Calculated properties

Sr2Au2Bi3 (C2/m)
functional: r2SCAN+rVV10
elastic tensor component C$_{11}$: 79.6 GPa
elastic tensor component C$_{12}$: 41.8 GPa
elastic tensor component C$_{13}$: 40.5 GPa
elastic tensor component C$_{22}$: 73.7 GPa
elastic tensor component C$_{23}$: 42.8 GPa
elastic tensor component C$_{33}$: 94.0 GPa

In2SnTeO8 (Cmmm)
functional: r2SCAN meta-GGA
elastic tensor component C$_{11}$: 439 GPa
elastic tensor component C$_{12}$: 29.2 GPa
elastic tensor component C$_{13}$: 158 GPa
elastic tensor component C$_{22}$: 271 GPa
elastic tensor component C$_{23}$: 112 GPa
elastic tensor component C$_{33}$: 389 GPa

Bi$_{3}$BS$_{6}$ (Cmc2$_{1}$)
functional: r2SCAN meta-GGA
elastic tensor component C$_{11}$: 90.5 GPa
elastic tensor component C$_{12}$: 25.7 GPa
elastic tensor component C$_{13}$: 58.7 GPa
elastic tensor component C$_{22}$: 67.9 GPa
elastic tensor component C$_{23}$: 49.4 GPa
elastic tensor component C$_{33}$: 93.7 GPa

BiNiIn$_{2}$O$_{6}$ (R3)
functional: r2SCAN+U
elastic tensor component C$_{15}$: 6.5 GPa

Hf$_{3}$CoRh$_{2}$ (P4/mmm)
functional: r2SCAN meta-GGA
elastic tensor component C$_{11}$: 225 GPa
elastic tensor component C$_{12}$: 164 GPa
elastic tensor component C$_{13}$: 132 GPa
elastic tensor component C$_{33}$: 280 GPa
elastic tensor component C$_{44}$: 64.8 GPa
elastic tensor component C$_{66}$: 70.1 GPa

Co$_{3}$Sn(PO$_{4}$)$_{4}$ (Pm)
functional: r2SCAN+U
elastic tensor component C$_{11}$: 129 GPa
elastic tensor component C$_{12}$: 14.6 GPa
elastic tensor component C$_{13}$: 43.7 GPa
elastic tensor component C$_{22}$: 148 GPa
elastic tensor component C$_{23}$: 8.6 GPa
elastic tensor component C$_{33}$: 140 GPa

Zr3Rh4Cu (Pmmm)
functional: r2SCAN meta-GGA
elastic tensor component C$_{44}$: 87.2 GPa
elastic tensor component C$_{55}$: 61.4 GPa
elastic tensor component C$_{66}$: 74.1 GPa

C14H12O8S4 (P-1)
functional: r2SCAN+rVV10
elastic tensor component C$_{45}$: 3.5 GPa
elastic tensor component C$_{46}$: -3.7 GPa
elastic tensor component C$_{56}$: -3.4 GPa